Calculated properties

At the AM05 level, triclinic Ag1 Al1 Cd2 Se4 (P1) (P1 order with 58% unlike pairs) (remark: doubtful: it includes the strain energy of another functional's geometry) shows a formation energy of -0.52 eV per atom.